{"compound": "Zn2TeSe", "space_group": "P3m1", "method": "PET-MAD-S 1.6 (machine-learned potential)", "mean atomic volume [Å3/atom]": 25.6}